Simulation summary

orthorhombic Ag₄AuSn in Amm2, (110) face, 7.7 Å thick / AM05 (remark: doubtful: it includes the strain energy of another functional's geometry) / surface formation energy 0.89 J m⁻²
NbVAl2 in P4/mmm / DFT-LDA / ΔEf -0.25 eV atom⁻¹
monoclinic GeSe₂Sn in P2₁/m, two-dimensional crystal, 2-layer stack / r2SCAN meta-GGA / ionization potential 4.81 eV
rhombohedral BeTe in R-3m, Se substituting for Te, 1-in-26 replacement / r2SCAN+D4+SOC (remark: doubtful: it includes the strain energy of another functional's geometry) / substitution energy -0.85 eV
monoclinic Al₂GaP₂Sb in Cm, neutral P on the Sb site, calculated in a cell of 54 atoms / r2SCAN meta-GGA / mean radial shift ⟨Δr⟩ of the defect's first neighbours (negative if inward) -0.182 Å / largest host-atom relaxation distance 0.190 Å
tetragonal Ca₂Cu₄PSi₃ in P4mm, Se substituting for P, 1-in-4 replacement / HSE06 hybrid DFT / electronic DOS in a window of about ±0.4 eV centered on the Fermi energy 0.199 states/eV per atom
HfTaMn2 in Fm-3m / r2SCAN meta-GGA / a-axis lattice constant 6.184 Å / density ρ 13.18 g/cc / mean nearest-neighbor separation 2.678 Å / average nearest-neighbor distance around Mn (CN = 8) 2.678 Å
rhombohedral HfN₅Ti₃V in R3m, Mn substituting for vanadium, 1-in-4 replacement / r2SCAN+rVV10 (remark: doubtful: the cells may be in different spin or electronic states, so their differences needn't come from the stated change) / electronic DOS in a window of about ±0.4 eV centered on the Fermi energy 0.423 states/eV per atom / total spin moment ms of the cell 8.95 Bohr magnetons
orthorhombic Al₅Pd₆ in Immm, (001) face, 6.4 Å thick / HISS (remark: doubtful: it includes the strain energy of another functional's geometry) / surface formation energy 1.40 J m⁻²
tetragonal Be₂P₂Ra in I4/mmm, (100) face, 9.4 Å thick / DFT (PBEsol) (remark: doubtful: the gap is so narrow that the bands may be crossed or inverted) / computed bandgap 0.10 eV
monoclinic BaCuSn in C2/m / r2SCAN+SOC / computed bandgap 0.00 eV
trigonal Mg₃SnZn₈ in P3m1, neutral Zn vacancy (site 2 of 4), calculated in a cell of 36 atoms / r2SCAN meta-GGA / mean radial shift ⟨Δr⟩ of the defect's first neighbours (negative if inward) -0.031 Å / largest host-atom relaxation distance 0.109 Å
monoclinic Nb₂Ta₉ in C2/m, (100) face, 7.7 Å thick / HSE12 / computed bandgap 0.00 eV
tetragonal MoNb₂W in P4/mmm, (110) face, 9.0 Å thick / r2SCAN+rVV10 / electronic DOS in a window of about ±0.2 eV centered on the Fermi energy 0.854 states/eV per atom
triclinic Cd₂Te₃Zn in P1, Se substituting for Te (site 6 of 6), 1-in-12 replacement / r2SCAN meta-GGA / a-axis lattice constant 4.499 Å / b-axis lattice constant 7.824 Å / cell parameter along the c axis 11.93 Å / average nearest-neighbor distance at the 4-coordinate dopant site 2.642 Å / relative change in mean atomic volume -1.670 %
SrCaSi in P31m, neutral Sr-on-Ca antisite, 27-atom cell, from the pure elements / PET-OMat-S (machine-learned potential) / E_f 0.32 eV
tetragonal GaInSc₆ in P4/mmm, Ta substituting for Sc (next to 4 In and 8 Sc), 1-in-24 replacement / r2SCAN+SOC (remark: doubtful: it includes the strain energy of another functional's geometry) / substitution energy 0.98 eV
monoclinic Ag₂Au₂Mg₃ in C2/m, Ca substituting for Mg (next to 2 Ag, 6 Au and 6 Mg), 1-in-12 replacement / DFT (PBEsol) / a-axis lattice constant 8.009 Å / b-axis lattice constant 4.625 Å / cell parameter along the c axis 7.238 Å / average nearest-neighbor distance at the 14-coordinate dopant site 3.087 Å / relative change in mean atomic volume 2.499 %
MgCd4S3Se2 in Cm / r2SCAN meta-GGA / a-axis lattice constant 7.268 Å / b-axis lattice constant 4.196 Å / cell parameter along the c axis 17.34 Å
monoclinic Pd₂SrZn in C2/m, neutral Zn interstitial, 36-atom supercell, elemental reference states / r2SCAN+SOC (remark: doubtful: it includes the strain energy of another functional's geometry) / E_f 2.16 eV
tetragonal Cl₂Cs₂F₂Pb in I4/mmm, (100) face, 7.3 Å thick / r2SCAN+SOC / ionization potential 5.32 eV
hexagonal PPtTb in P-6m2, (11-20) face, 10.2 Å thick / PET-OMat-S (machine-learned potential) / surface formation energy 1.35 J m⁻²
orthorhombic Cd₂Hg₂MgTe₅ in Imm2, (010) face, 4.6 Å thick / r2SCAN meta-GGA / surface formation energy 0.20 J m⁻²
orthorhombic Ga₂PdPtZr₂ in Amm2 / PET-OMAD-S (machine-learned potential) / volume 16.7 A^3/atom